crystal	case	method	remark	result
clean Ru(0001)	reaction triazole → C2H3N3* (with its ring open; triazole = 1,2,4-triazole), slab cell with a surface area of 1.01 nm²	rev-vdW-DF2//r2SCAN+rVV10	r2SCAN+rVV10 missed its lab check on barriers	reaction barrier from the adsorbed state 0.47 eV; transition-state level, with the zero of energy at the separated reactants -0.82 eV
gas-phase dissociative electron attachment e⁻ + HCOOMe → OCH3⁻ + HCO	parent molecule: methyl formate	r2SCAN-D4//ωB97X-D3(BJ)	not checked against measurements	reaction threshold energy from thermochemistry at 0 K 2.66 eV